We ran SevenNet-0 (machine-learned potential) on MnAu$_{4}$ (I4/m, No. 87) (remark: doubtful: it relaxed to a cell whose proportions differ from the given one's by over 8%) and found that its volume is 17 Å³/atom.

When ordered GaP$_{0.2}$As$_{0.8}$ (R3m, No. 160) is calculated with PET-OMAD-S+D3(BJ) (machine-learned potential), the volume is 21 Å³/atom.

When a (001) slab of C49 TiSi$_{2}$ (Cmcm, No. 63) (8.9 Å film) is calculated with PBEsol, the work function is 4.5 eV. Experimentally, TiSi2 (Fddd) has a work function of 3.95 eV.

We ran PBEsol on a neutral Li interstitial in SrSO3 (P21/m) (30-atom cell, from the pure elements) and found that its defect formation energy is 1.5 eV.